Calculated properties

crystal	space group	case	functional	result
CuBS2	I-42d	-2.4% biaxial strain in the (001) plane	DFT-LDA	hole mass (harmonic mean over directions) 0.593 m_e
C4Nb3Ta	P-6m2, hexagonal	(0001) plane strained biaxially by +1.6%	DFT (PBE)	mean in-plane stress, positive in tension 7.952 GPa
MoSe4V	P2_1/m, monoclinic	-	rev-vdW-DF2	density of states within about 0.4 eV of the Fermi level 0.466 states/eV per atom; spin polarisation near the Fermi level 3.91 %; largest spin moment on one atom 0.534 μB
GeLi2MoO6	R-3, rhombohedral	-	GW (G0W0@PBE)	calculated smallest direct gap 3.794 eV